Simulation summary

Sn2Ni2ScLa(10-10) slab (P-3m1, no. 164), slab thickness = 7.6 Å
functional: HSE06
near-Fermi-level density of states (DOS, window half-width ≈ 0.2 eV): 0.550 states/eV per atom

Fe4Ni5 (Immm)
functional: r2SCAN
near-Fermi-level density of states (DOS, window half-width ≈ 0.2 eV): 0.758 states/eV per atom
spin polarization near the Fermi level: -60.92 %
maximum local spin moment: 3.011 Bohr magnetons

AuUCsTe3(110) slab (Cmcm, no. 63), slab thickness = 8.4 Å
functional: LDA
near-Fermi-level density of states (DOS, window half-width ≈ 0.2 eV): 1.492 states/eV per atom
spin polarization near the Fermi level: 100 %
maximum local spin moment: 1.996 Bohr magnetons

Fe3La2(10-10) slab (P-3m1, no. 164), slab thickness = 7.0 Å
functional: HSE06
near-Fermi-level density of states (DOS, window half-width ≈ 0.2 eV): 0.464 states/eV per atom
spin polarization near the Fermi level: -4.66 %
maximum local spin moment: 2.787 Bohr magnetons